Computed values

Q: What does r2SCAN give for the (100) surface of Rh5AgZn6 (Immm)?
A: The surface energy is 1.75 J/m².

Q: What does r2SCAN give for ZnAl2GeN4 (Pmn21)?
A: The mean electron effective mass is 0.27 electron masses.

Task: estimate the r2SCAN result for Hf3TaGa2(113) (Fmm2).
Answer: surface energy 2.17 J/m²

Q: What does PET-MAD, on structures that it relaxed and DFT didn't give for Cs2NiO2(110) (I4/mmm) (remark: on (110), C next to Ni, H to O)?
A: The energy of CH4's fragments side by side by a learned potential, which relaxed the structures is 0.11 eV.

Task: estimate the r2SCAN result for Y5AuTe4(001) (I4/m).
Answer: surface energy 0.55 J/m²

Q: What does r2SCAN+rVV10 give for Bi7IrAs8S24 (P1)?
A: The volume is 23.5 Å³ per atom.

Q: What does DD-RSH-CAM give for rock-salt magnesium sulphide (Fm-3m)?
A: The calculated excess of the least direct gap over the band gap by DD-RSH-CAM is 0.99 eV.

Task: estimate the r2SCAN+rVV10 result for NiVTe2 (Pmna).
Answer: barrier to sliding 4.48 meV/Å² and barrier to sliding, at the harder gap if there are two 4.48 meV/Å²

Q: What does HSE06, as a correction to r2SCAN+rVV10 give for the (111) surface plane of thallium hexachlorostannate (Tl2SnCl6) (Fm-3m)?
A: The ionisation energy by HSE06 is 7.92 eV and the electron affinity by HSE06 is 4.46 eV.

Task: estimate the r2SCAN result for a dilute Pt impurity in Ti4MoC5 (R-3m).
Answer: heat of solution of Pt 2.56 eV, heat of solution of Pt at saturation 3.39 eV and change of volume by one atom of Pt 16.7 Å³

Task: estimate the a hydrogen-like model (on r2SCAN's band mass) result for interstitial La in LaSeS (P21/c) (remark: a hydrogen-like estimate).
Answer: defect's donor level, below the conduction-band bottom 0.01 eV and defect's deepest level, from the nearer band edge 0.01 eV

Task: estimate the r2SCAN result for CsCdAuS2 (Cmme).
Answer: formation energy -0.89 eV per atom